When the complex formed by a lithium-for-gallium substitution and a calcium-for-gallium substitution (Li_{Ga}–Ca_{Ga}) in β-Ga2O3 [C2/m] (charge 0, spin 1/2, on the Ga site with 4 O at a mean 1.84 Å and the Ga site with 6 O at a mean 2.00 Å, about C1 symmetry, nucleus: Ca with 6 O at 2.15 to 2.44 Å, part of the defect, 2.43 Å from the atom with the most spin) is calculated with DFT-HSE06 (remark: the isotropic part lacks core polarization), the isotropic ⁴³Ca hyperfine coupling a is 0.96 MHz and the axial ⁴³Ca hyperfine coupling b (A∥ = a + 2b) is -0.24 MHz.